DFT results

TlNb3VCl11 (Pnma) / r2SCAN+U / electron effective mass m* 47.00 m₀
C₁₈H₁₈O (P2₁, No. 4) / r2SCAN+rVV10 / electron effective mass m* 7.30 m₀